DFT results

crystal & symmetry & system & method & remark & result \\
\hline
substitutional Fe on the Pd site in a freestanding pentagonal PdSe₂ monolayer & - & - & rev-vdW-DF2 & not checked against measurements & formation energy when neutral (from bcc Fe and fcc Pd) 1.00 eV \\
2H-MoTe2 & P63/mmc & Ge on Mo's site & r²SCAN+rVV10 with HSE06 band edges & a charge may not be stable & (+2/+1) double donor level above the valence band 0.15 eV; (+2/+1) double donor level below the conduction band 1.04 eV; (-1/-2) double acceptor level above the valence band 1.07 eV; (-1/-2) double acceptor level below the conduction band 0.12 eV \\